DFT results

Bi6ZrHf2Ca3 (space group No. 12) by r2SCAN meta-GGA -> mean separation ⟨d⟩ between zirconium and its 6 closest neighbors 3.022 Å, mean separation ⟨d⟩ between hafnium and its 6 closest neighbors 3.001 Å
HfZrTiS6 (space group Cm) by r2SCAN+D3(BJ) -> mean separation ⟨d⟩ between zirconium and its 6 closest neighbors 2.549 Å, mean separation ⟨d⟩ between titanium and its 6 closest neighbors 2.448 Å
ordered CaHf0.5Zr0.5O3 (space group No. 12) by HSE06 hybrid DFT -> mean separation ⟨d⟩ between zirconium and its 6 closest neighbors 2.103 Å, mean separation ⟨d⟩ between hafnium and its 6 closest neighbors 2.097 Å
PtZrHf2Se7Te (space group No. 6) by r2SCAN+D3(BJ) -> mean separation ⟨d⟩ between zirconium and its 6 closest neighbors 2.709 Å, mean separation ⟨d⟩ between platinum and its 6 closest neighbors 2.557 Å
ordered Hf0.5Zr0.5Se1.75Te0.25 (space group No. 6) by r2SCAN+D3(BJ) -> mean separation ⟨d⟩ between zirconium and its 6 closest neighbors 2.707 Å
Zr2SnSe5Te (space group Cm) by r2SCAN+D3(BJ) -> mean separation ⟨d⟩ between zirconium and its 6 closest neighbors 2.719 Å
ordered Zr0.5Ti0.5GeO4 (space group No. 71) by r2SCAN meta-GGA -> mean separation ⟨d⟩ between zirconium and its 6 closest neighbors 2.066 Å
ZrCaGeO5 (space group No. 15) by HSE06 hybrid DFT -> mean separation ⟨d⟩ between zirconium and its 6 closest neighbors 2.086 Å
ordered Zr0.5Ti0.5S2 (space group No. 74) by r2SCAN meta-GGA -> mean separation ⟨d⟩ between zirconium and its 6 closest neighbors 2.556 Å
Zr3N4 (space group No. 12) by r2SCAN meta-GGA -> mean separation ⟨d⟩ between zirconium and its 6 closest neighbors 2.233 Å
ordered Hf0.5Zr0.5Br4 (space group No. 3) by HSE06+D3 -> mean separation ⟨d⟩ between zirconium and its 6 closest neighbors 2.648 Å, mean separation ⟨d⟩ between hafnium and its 6 closest neighbors 2.623 Å